Calculated properties

r²SCAN+rVV10 gives Ti_6 cluster on monolayer WS2 (most favorable stacked or standing-up configuration) a closest Ti···Ti contact within the cluster of 2.46 Å, a minimum distance to surface S atoms of 2.28 Å, a net Bader charge of the cluster of 4.02 e, a cluster-projected net spin moment, Hirshfeld scheme of 0.4 Bohr magnetons and an E_adh (vs. isolated cluster at its as-adsorbed geometry, positive if bound) of 8.25 eV.
B2GP-PLYP-D3(BJ)//ωB97X-D3(BJ) gives the fragmentation of an isolated BCl3(AsH3) molecule into BCl3⁻ and AsH3 upon electron attachment (remark: not checked against measurements) a thermodynamic energy threshold E_thr at 0 K of -0.46 eV.